formula & system & theory & remark & segregation-induced change in GB specific resistance [fΩ m²] & resistance-area product [fΩ m²] & average electron reflection probability on incidence from the (12 -10 -2 3) grain [%] & average electron reflection probability on incidence from the (-4 -6 10 13) grain [%] & area-normalised Landauer conductance, G/A [×10¹⁵ S/m²] \\
\hline
interstitial C at the asymmetric 53-degree grain boundary (12 -10 -2 3)/(-4 -6 10 13) in hcp Ru & site at rank 1 of 123 in descending stability according to a machine-learned interatomic potential, solute atoms per area 0.77 nm⁻² & PBEsol + Landauer transport & the same calculation in r2SCAN missed its lab check on pure metals' clean boundaries & -0.005 & 0.782 & 51.6 & 58.9 & 0.7062 \\